DFT results

InVO4 (space group Cmcm), Cl on O's site, site 8f at 0 0.25 0.05; r2SCAN with HSE06 band edges (remark: further charges may be stable); emission width at 300 K (hole capture at charge 0) 0.65 eV
ordered Mg₀.₅Cd₀.₅Te (space group Pmc2₁), tellurium interstitial; HSE06 hybrid DFT (remark: further charges may be stable); transition level above valence band (+2/+1) 0.20 eV; transition level below conduction band (+2/+1) 2.21 eV; transition level above valence band (+1/0) 0.48 eV; transition level below conduction band (+1/0) 1.94 eV; transition level above valence band (0/-2) 2.37 eV; transition level below conduction band (0/-2) 0.04 eV
Bi₄Cu₄S₉ (space group Pnma), arsenic replacing sulfur, 4c site (0.19, 0.25, 0.25), most favorable growth conditions for this defect; r2SCAN with HSE06 band edges; formation energy with Fermi level at valence band top (charge -1) 1.56 eV
K4Mo2O6S2·3H2O (space group C2/c), (110) surface, ending in H over O, from the bulk band edges; r2SCAN meta-GGA; ionization energy 6.06 eV
SrRuO3 (space group C2/m), (31-2) surface, ending in SrRuO3 over SrRuO3, from the bulk band edges; HSE06 hybrid DFT; ionization energy 4.57 eV
PbAl₂O₄ (lead aluminate) (space group Ama2), (100) slab, half a plane of PbO termination above AlO, from the bulk band edges; HSE06 hybrid DFT; ionization energy 7.61 eV
Ba₃Sn₂O₇ (space group I4/mmm), (100) slab, Ba₃Sn₂O₇ termination above Ba₃Sn₂O₇, from the bulk band edges; r2SCAN meta-GGA; ionization energy 4.81 eV
GdBiO₄ (space group P2₁/c), (210) slab, 2 O (out of 3 O) termination above O, O, O, O (out of 3 O) and O, from the bulk band edges; r2SCAN meta-GGA; ionization energy 6.63 eV
Ba₂As₂S₅ (space group Pca2₁), (210) slab, Ba (out of Ba₄S₂) termination above S, S (out of AsS₃), half a plane of S, AsS₂ (out of AsS₃), AsS₂, Ba₃S₂ (out of Ba₄S₂) and As, from the bulk band edges; r2SCAN+rVV10; ionization energy 4.75 eV
α-quartz silicon dioxide, migration of the boron interstitial, q=-1; RPA+ on HSE06's orbitals (remark: The r2SCAN search in the smaller supercell gave a path whose top lies 0.4 eV above this path's highest saddle in that same cell; this method missed its lab check); migration barrier (in all three dimensions) 2.50 eV
AlN (aluminum nitride), complex of germanium replacing aluminum and a vacancy on the nitrogen sublattice; HSE06 hybrid DFT (remark: Ge_Al–v_N(-4) may not be converged); binding energy (positive if they attract) (Fermi level at the conduction band's bottom) 3.46 eV
Sr₅Ag₂Zn (space group I4/mcm), (110) slab, half a plane of Sr₂Zn₂ termination above 2 Sr; r2SCAN meta-GGA; outer atoms move out from slab middle (Sr) 0.18 Å; outer atoms move out from slab middle (Zn) -0.49 Å
ZnO (zinc(II) oxide), complex of indium replacing zinc and magnesium replacing zinc; HSE06 hybrid DFT; binding energy (positive if they attract) (Fermi level at the valence band's top) 0.00 eV; binding energy (positive if they attract) (Fermi level at mid-gap) 0.00 eV; binding energy (positive if they attract) (Fermi level at the conduction band's bottom) 0.00 eV; binding energy (positive if they attract) (between neutral defects) 0.00 eV
AlTaO₄ (aluminium tantalate) (space group C2/m), aluminum interstitial; r2SCAN with HSE06 band edges; transition level above valence band (+3/+2) 3.15 eV; transition level below conduction band (+3/+2) 2.60 eV; transition level above valence band (+2/+1) 3.89 eV; transition level below conduction band (+2/+1) 1.86 eV; transition level above valence band (+1/-1) 5.12 eV; transition level below conduction band (+1/-1) 0.63 eV
BaAl₂Si₂O₈ (barium aluminosilicate) (space group P-3), (0001) slab, half a plane of Ba termination above 3 O; r2SCAN meta-GGA; filled surface states above valence top 0.45 eV; tensile surface stress averaged over directions -3.0 N/m
SrCaF4 (space group R-3m), Ca vacancy, in the growth that favours it most; r2SCAN with HSE06 band edges (remark: further charges may be stable); formation energy with Fermi level in mid gap -1.05 eV